r2SCAN+rVV10 predicts that CO2 on a suspended single layer of MoS2 (associative (non-dissociative) adsorption at 0.72 nm⁻²) has a net Bader charge on the adsorbate of -0.02 e and a vacuum level shift on adsorption of -0.01 eV. rev-vdW-DF2 gives Mo(cyclo[CCHCHCHCHCH])(C6H6) adsorbed on Mo(110) precovered with 11.4 O per nm² (A = 1.75 nm²) (remark: the layer rearranges into a higher form than its reference, and a lower one may exist; the layer has a lower arrangement that the search missed) a net Bader charge on the adsorbate of 0.26 e, a work function change on adsorption of -1.33 eV and a highest harmonic wavenumber of the adsorbate of 3129 cm-1. rev-vdW-DF2 predicts that adsorbed [Ir(acac)2] on the (211) surface of iridium (acac: acetylacetonate) has a net Bader charge on the adsorbate of -0.46 e, a work function change on adsorption (one adsorbate per 1.82 nm²) of -1.02 eV and a highest harmonic wavenumber of the adsorbate of 3058 cm-1. r2SCAN+rVV10 gives GeCl4 adsorbed on TiN(111), with a full layer of NH in the places of the next N (coverage 1.08 per nm², intact) (remark: an idealized termination; at best metastable, as a reacted form is lower in r2SCAN+rVV10) a net Bader charge on the adsorbate of -0.45 e and a work function change on adsorption of 1.90 eV. rev-vdW-DF2 gives Mo(N(CH3)2)3(NH) adsorbed on Mo/N-terminated β-Mo2N(001) a net Bader charge on the adsorbate of -0.87 e, a work function change on adsorption (one adsorbate per 1.62 nm²) of -0.82 eV and a highest harmonic wavenumber of the adsorbate of 3370 cm-1. rev-vdW-DF2 predicts that surface-bound SiI on silicon-terminated Mo3Si(110) has a net Bader charge on the adsorbate of -0.21 e, a work function change on adsorption (one adsorbate per 1.35 nm²) of 0.15 eV and a highest harmonic wavenumber of the adsorbate of 453 cm-1. rev-vdW-DF2 predicts that surface-bound CH2CHC on aluminum-terminated Al3Ta(110) has a net Bader charge on the adsorbate of -2.31 e, a work function change on adsorption (one adsorbate per 1.4 nm²) of 0.09 eV and a highest harmonic wavenumber of the adsorbate of 3006 cm-1. r2SCAN+rVV10 predicts that HNMe2 adsorbed on W(110), with half a layer of O in threefold hollows (2×1) (associative (non-dissociative) adsorption at 0.88 nm⁻²) has a net Bader charge on the adsorbate of 0.12 e and a work function change on adsorption of -0.99 eV.